DFT results

| crystal | symmetry | functional | remark | E$_{form}$ [eV atom⁻¹] |
|---|---|---|---|---|
| In$_{7}$P$_{5}$As$_{2}$ | No. 119 | DFT-PBEsol | - | -0.20 |
| Ba$_{4}$Bi$_{2}$S | No. 139 | rSCAN | doubtful: it includes the strain energy of another functional's geometry | -1.41 |
| RhPtAl$_{2}$ | No. 123 | DFT (LDA) | - | -1.02 |
| Cd2MoWO8 | I-4 | DFT-HSE06 | - | -1.80 |
| FeCoPb | No. 194 | WC | doubtful: it includes the strain energy of another functional's geometry | 0.57 |
| KRbLiHgF$_{6}$ | No. 129 | r2SCAN-L | doubtful: it includes the strain energy of another functional's geometry | -2.27 |
| CuInSbSe4 | Imma | SevenNet-0 (machine-learned potential) | - | -0.30 |
| LaRuZn | No. 189 | DFT-r2SCAN | - | -0.27 |
| Nb$_{2}$PdTe$_{4}$ | No. 12 | DFT-PBEsol | - | -0.45 |
| CdHfPd$_{2}$ | No. 225 | DFT-r2SCAN | - | -0.62 |
| half-Heusler HfPtPb | - | DFT-HSE06 | - | -0.87 |
| CuIn$_{5}$ | No. 123 | DFT-r2SCAN | - | 0.05 |
| AgHBr$_{2}$ | No. 140 | MACE-MPA-0 (machine-learned potential) | - | -0.35 |
| Ba2CdBi2 | Cmc21 | DFT-PBEsol | - | -0.79 |
| C$_{14}$H$_{12}$N$_{2}$S$_{4}$ | No. 2 | rVV10 | - | -0.05 |
| CGe$_{2}$Si$_{5}$ | No. 25 | DFT-PBEsol | - | 0.22 |
| C6H6BrNO | P21 | r2SCAN+D3(BJ) | - | -0.19 |
| CaHfPb$_{2}$O$_{6}$ | No. 99 | SevenNet-l3i5 (machine-learned potential) | - | -2.08 |
| In$_{2}$GaP$_{2}$As | No. 8 | MACE-MPA-0 (machine-learned potential) | - | -0.28 |
| Hf$_{3}$NbC$_{2}$Si$_{2}$ | No. 156 | TM | doubtful: it includes the strain energy of another functional's geometry | -0.85 |
| HfPd$_{9}$Ga$_{2}$ | No. 123 | DFT-r2SCAN | - | -0.63 |
| SrMoSe$_{3}$ | No. 221 | DFT-PBEsol | - | -0.72 |
| FeAg$_{2}$Cu$_{3}$Sn$_{6}$ | No. 156 | DFT-r2SCAN | - | 0.09 |
| ZnAl$_{2}$Se$_{2}$S$_{2}$ | No. 81 | DFT-r2SCAN | - | -1.10 |